Within DFT-r2SCAN, Bi2 Cs1 Li1 Na1 Y1 (space group Pmmn) is found to have a volumetric mass density of 5.09 g cm⁻³ and an atomization energy per atom of 2.75 eV atom⁻¹.
Au1 Bi1 Zn2 (space group P6_3/mmc) was studied in r2SCAN+rVV10, where its volumetric mass density equals 10.27 g cm⁻³, its energy relative to competing phases equals 208 meV per atom, its atomization energy per atom equals 2.37 eV atom⁻¹ and its DOS at the Fermi level equals 0.38 per eV per atom.
Ag1 F4 Na1 (space group I4/mcm) was studied in DFT-r2SCAN, where its volumetric mass density equals 4.37 g cm⁻³, its energy relative to competing phases equals -87 meV per atom and its atomization energy per atom equals 3.12 eV atom⁻¹. Experiment gives it a density of 4.23 g/cm³ (KBrF4 type, powder, X-ray density).
LiCrTe2 (space group Fd-3m) was studied in r2SCAN+rVV10, where its volumetric mass density equals 5.62 g cm⁻³, its energy relative to competing phases equals 35 meV per atom and its atomization energy per atom equals 3.30 eV atom⁻¹.
Within DFT-r2SCAN, Au1 Ga1 O4 Zr1 (space group Cm) is found to have a volumetric mass density of 7.79 g cm⁻³, an energy relative to competing phases of 139 meV per atom and an atomization energy per atom of 5.56 eV atom⁻¹.
Within r2SCAN+U, chromium antimonate (CrSbO4) (space group P2_12_12) is found to have a volumetric mass density of 6.19 g cm⁻³.
Within r2SCAN+rVV10, La2 Ni1 S6 Sn1 (space group C2/m) is found to have a volumetric mass density of 4.79 g cm⁻³, an energy relative to competing phases of 138 meV per atom and an atomization energy per atom of 4.95 eV atom⁻¹.
As5 Ba2 La2 Nb1 (space group C2) was studied in DFT-r2SCAN, where its volumetric mass density equals 5.62 g cm⁻³, its energy relative to competing phases equals 158 meV per atom and its atomization energy per atom equals 4.53 eV atom⁻¹.
B30 Ba4 Li5 (space group P4/m) was studied in DFT-r2SCAN, where its volumetric mass density equals 3.84 g cm⁻³, its energy relative to competing phases equals 37 meV per atom, its atomization energy per atom equals 5.57 eV atom⁻¹ and its DOS at the Fermi level equals 0.06 per eV per atom.
pentavanadium trisilicide (V5Si3) (space group C2/m) was studied in DFT-r2SCAN, where its volumetric mass density equals 5.39 g cm⁻³, its energy relative to competing phases equals 49 meV per atom, its atomization energy per atom equals 5.24 eV atom⁻¹ and its DOS at the Fermi level equals 0.59 per eV per atom. In experiments on V5Si3 (I4/mcm), the density is 5.27 g/cm³.
Bi2NbO5 (space group P2/c) was studied in r2SCAN+rVV10, where its volumetric mass density equals 8.26 g cm⁻³, its energy relative to competing phases equals 41 meV per atom, its atomization energy per atom equals 5.27 eV atom⁻¹ and its DOS at the Fermi level equals 0.04 per eV per atom.
Al3 Ru1 (space group P4_2/mnm) was studied in DFT-r2SCAN, where its volumetric mass density equals 4.38 g cm⁻³, its energy relative to competing phases equals 79 meV per atom and its atomization energy per atom equals 4.79 eV atom⁻¹.
Cu2 Ni1 Zr1 (space group Pnma) was studied in DFT-r2SCAN, where its volumetric mass density equals 8.25 g cm⁻³, its energy relative to competing phases equals 60 meV per atom, its atomization energy per atom equals 4.75 eV atom⁻¹ and its DOS at the Fermi level equals 0.53 per eV per atom.
ScNbSe4 (space group P2/c) was studied in r2SCAN+rVV10, where its volumetric mass density equals 5.24 g cm⁻³, its energy relative to competing phases equals 59 meV per atom and its atomization energy per atom equals 4.92 eV atom⁻¹.
Within r2SCAN+rVV10, Al1 Ru3 Sb4 (space group Pmn2_1) is found to have a volumetric mass density of 8.78 g cm⁻³, an energy relative to competing phases of 74 meV per atom, an atomization energy per atom of 4.70 eV atom⁻¹ and a DOS at the Fermi level of 0.16 per eV per atom.
Co1 Zn2 (space group I4/mmm) was studied in DFT-r2SCAN, where its volumetric mass density equals 6.97 g cm⁻³, its energy relative to competing phases equals 388 meV per atom, its atomization energy per atom equals 2.24 eV atom⁻¹ and its DOS at the Fermi level equals 0.29 per eV per atom.